Simulation summary

Q: What does GGA-PBEsol give for YbRh2Ge2 (P4/nmm)?
A: The density is 10.08 g/cm³, the energy above competing phases is 64 meV/atom and the states at Fermi level is 0.75 per eV per atom.

Task: estimate the HSE06 result for Pd6AsS (P2_1/m).
Answer: net moment 0.00 μB per atom